DFT results

PBEsol gives Sc3GaO in Pmmm an elastic Debye temperature of 406.4 K. optB88-vdW gives a two-dimensional (2D) nanosheet of ordered Hf0.5Zr0.5TaSe4 in C2/m, no. 12 (number of layers: 1) a work function of 5.06 eV.